| Formula | System | Functional | Remark | ⁶⁷Zn quadrupole coupling C_Q (eQV_zz/h) [MHz] |
|---|---|---|---|---|
| amorphous phase of InGaZnO4 (270 K/ps quench) | Zn atom (bonded to 4 O at 1.87 to 2.13 Å), defect-free, quenched sample 5 | LAK on r²SCAN geometries | such values missed their lab check; a learned potential made the glass | 25.5 |